Crystal & System & Theory & Electric field gradient V$_{zz}$ at the Ge site [10²¹ V/m²] & Field-gradient asymmetry (V$_{xx}$ − V$_{yy}$)/V$_{zz}$ at the Ge nucleus & Quadrupole coupling of ⁷³Ge [MHz] & Frequency of ⁷³Ge's highest NQR line [MHz] \\
\hline
β-MoGe$_{2}$ & element: Ge & r²SCAN & -0.68 & 0.00 & 3.24 & 0.54 \\